Calculated properties

- AuCu3-type YSn3 (No. 221): r²SCAN + SOC + Boltzmann transport (remark: the same calculation in r2SCAN missed its lab check; the phonons aren't converged) intrinsic (phonon-limited) resistivity ρ at 295 K 33.7 uOhm cm, intrinsic (phonon-limited) resistivity ρ at 373 K 41.9 uOhm cm